Q: What does LAK on r2SCAN geometries give for an O atom (bonded to 4 In; 2.90 Å from the defect) at interstitial H (charge +1; as a hydroxyl; nearest metals In at 2.4 Å, In at 2.4 Å, In at 2.5 Å, In at 2.7 Å and In at 3.5 Å) in amorphous In2O3 (remark: such values missed their lab check; a learned potential made the glass; the structure isn't a minimum in HSE06)?
A: The ¹⁷O quadrupolar coupling constant C_Q is -1.13 MHz.

Task: estimate the LAK on r2SCAN geometries result for an In atom (bonded to 3 O and 1 H; to 4 O without the defect; 1.88 Å from the defect) at an O vacancy holding one H (charge +1; as H on metal; the missing O was bonded to 2 In and 2 Zn; nearest metals Zn at 2.0 Å, In at 2.1 Å, In at 2.4 Å, Zn at 2.5 Å and Zn at 3.5 Å) in amorphous In-Ga-Zn oxide (In:Ga:Zn = 2:1:3) (remark: such values missed their lab check, which had only other elements; a learned potential made the glass).
Answer: ¹¹⁵In C_Q 232 MHz

Task: estimate the hybrid DFT (HSE06) result for C on Si's site next to Ti on Si's site in 4H-SiC [P63mc] (4H polytype, charge -1, spin 1/2, on the quasi-cubic site of Si and the quasi-cubic site of Si, about C1 symmetry, nucleus: Si with 4 C at 1.83 to 1.90 Å, 3.16 Å from the atom with the most spin) (remark: the isotropic part lacks core polarization).
Answer: isotropic ²⁹Si hyperfine parameter A_iso -35.8 MHz and anisotropic ²⁹Si hyperfine constant b (A∥ = a + 2b) -2.00 MHz

Task: estimate the hybrid DFT (HSE06) result for the S–vacancy complex (S_N–Vac_Al) in w-AlN (charge 0, spin 1, about Cs symmetry, nucleus: Al with 4 N at 1.88 to 1.89 Å, 1.88 Å from the atom with the most spin, mean of 2 alike) (remark: the isotropic part lacks core polarization).
Answer: ²⁷Al isotropic hyperfine coupling constant -14.7 MHz and ²⁷Al anisotropic hyperfine constant b (A∥ = a + 2b) 0.52 MHz